First-principles data

## AgMn4O8 (I4/m), (310) surface, ending in O over 2 O
DFT-r2SCAN results
outward displacement of the outermost O atoms relative to the slab centre: -0.01 Å

## Cd$_4$Se$_3$S (Pmn2$_1$, no. 31), substitutional nitrogen on the sulfur site (NS)
r2SCAN+rVV10 with HSE06 band edges results
remark: further charges may be stable
number of unpaired electrons in the 0 charge state: 1
number of unpaired electrons in the -1 charge state: 0.00

## Bi$_2$Ba$_2$O$_7$ (Imma, no. 74), substitutional dysprosium on the bismuth site (DyBi), Wyck. 4d, x/a = 0.25, y/b = 0.25, z/c = 0.75
r2SCAN with HSE06 band edges results
number of unpaired electrons outside 4f shells in charge state +1: 1
number of unpaired electrons outside 4f shells in charge state 0: 0.00
number of unpaired electrons outside 4f shells in charge state -2: 0.00

## MoZrO$_5$(001) surface (C2/c, no. 15), terminated by a half layer of Zr over O
DFT-r2SCAN results
outward displacement of the outermost Zr atoms relative to the slab centre: -1.65 Å

## stannite-type HgCu$_2$SiTe$_4$(110) surface, terminated by Te over 2 Cu, from the bulk band edges
r2SCAN+rVV10 results
ionization potential (IP): 5.2 eV

## Sr2LaSbO6 (P21/c), (010) surface, ending in O over O and SrO
DFT-r2SCAN results
E$_{SS}$ − E$_V$ (filled surface states): 0.36 eV
unoccupied surface-state position below the conduction band edge: 0.98 eV
isotropic part of the surface stress tensor (positive for tension): 0.6 N/m

## 4H-silicon carbide (P6$_3$mc, no. 186), phosphorus–chlorine defect pair (PC–ClC)
DFT-HSE06 results
pair binding energy for (Cl$_{C}$-P$_{C}$)$^{3+}$ from Cl$_{C}^{2+}$ + P$_{C}^{+}$ (energy cost of separating the pair): -0.80 eV
pair binding energy for (Cl$_{C}$-P$_{C}$)$^{2+}$ from Cl$_{C}^{+}$ + P$_{C}^{+}$ (energy cost of separating the pair): -0.31 eV
pair binding energy for (Cl$_{C}$-P$_{C}$)$^{+}$ from Cl$_{C}^{0}$ + P$_{C}^{+}$ (energy cost of separating the pair): -0.17 eV
pair binding energy for (Cl$_{C}$-P$_{C}$)$^{0}$ from Cl$_{C}^{-}$ + P$_{C}^{+}$ (energy cost of separating the pair): 0.14 eV
pair binding energy for (Cl$_{C}$-P$_{C}$)$^{-}$ from Cl$_{C}^{-}$ + P$_{C}^{+}$ + e⁻ (energy cost of separating the pair): 0.19 eV

## silicon (Si), migration of the hydrogen interstitial, q=+1
DFT-HSE06 results
migration barrier for 3D diffusion: 0.51 eV